DFT results

rhombohedral ZrSi5N8 (R-3m); PBE0@PBE; calculated band gap: 3.71 eV